Simulation summary

compound & space group & case & functional & remark & result \\
\hline
Mn$_5$Pt$_2$Re & No. 123 & +3% (001) biaxial strain, out-of-plane dimension fixed & DFT-PBE & doubtful & energy difference ΔE with respect to the unstrained lattice 18.08 meV atom⁻¹ \\
GaInS$_2$ & - & 2D slab, biaxially strained in plane by -1% & DFT-PBE & - & energy difference ΔE with respect to the unstrained lattice 2.028 meV atom⁻¹; mean in-plane stress (σ$_{xx}$ + σ$_{yy}$)/2 (negative in compression) -0.892 N/m \\
Rb2NiTe2 & Immm & +1% uniaxial strain along [010] & MACE-MPA-0 (machine-learned potential) & - & energy difference ΔE with respect to the unstrained lattice 0.271 meV atom⁻¹; tension-positive uniaxial stress 0.249 GPa \\
MoS$_4$V & - & 2D slab, -1% in-plane uniaxial strain perpendicular to the shortest lattice vector & MACE-MPA-0 (machine-learned potential) & - & energy difference ΔE with respect to the unstrained lattice 1.016 meV atom⁻¹; σ$_{2D}$ (uniaxial, tensile positive) -1.120 N/m \\
CsCl-type RuSi & Pm-3m & -4.5% uniaxial strain along [001], other dimensions held & PET-MAD-S 1.6 (machine-learned potential) & - & energy difference ΔE with respect to the unstrained lattice 38.21 meV atom⁻¹; tension-positive uniaxial stress -23.19 GPa \\
Ge$_2$N$_4$Si & No. 11 & biaxially strained by -0.75% in the (001) plane & DFT (LDA) & - & energy difference ΔE with respect to the unstrained lattice 1.620 meV atom⁻¹; mean biaxial stress (tension positive) -3.095 GPa \\
BN & No. 187 & biaxially strained by -1.6% in the (0001) plane & DFT (LDA) & - & energy difference ΔE with respect to the unstrained lattice 16.18 meV atom⁻¹; mean biaxial stress (tension positive) -19.29 GPa \\
wurtzite GaP & - & -2.4% [0001] uniaxial strain, lateral dimensions fixed & DFT-PBEsol & - & energy difference ΔE with respect to the unstrained lattice 7.377 meV atom⁻¹; tension-positive uniaxial stress -4.806 GPa \\
W3MoO12 & P4 & +2% biaxial strain in the (001) plane & DFT-PBEsol & - & energy difference ΔE with respect to the unstrained lattice 2.852 meV atom⁻¹; mean biaxial stress (tension positive) 2.146 GPa \\
rock-salt TiN & Fm-3m & +2% biaxial strain in the (001) plane, other dimensions held & GFN1-xTB (tight binding) & - & energy difference ΔE with respect to the unstrained lattice 13.04 meV atom⁻¹; mean biaxial stress (tension positive) 9.666 GPa \\
Ga$_2$InN$_3$ & No. 186 & uniaxial [11$\bar{2}$0] strain of +2% & DFT (r2SCAN) & - & energy difference ΔE with respect to the unstrained lattice 3.422 meV atom⁻¹; tension-positive uniaxial stress 4.418 GPa \\
Co$_9$Ta$_2$W & No. 160 & uniaxial [0001] strain of -0.75% & MACE-MPA-0 (machine-learned potential) & - & energy difference ΔE with respect to the unstrained lattice 0.746 meV atom⁻¹; tension-positive uniaxial stress -2.671 GPa \\